Calculated properties

r2SCAN predicts that a (110) film of Sc3AuAl2 (about 10 Å thick) has an electron work function of 3.6 eV.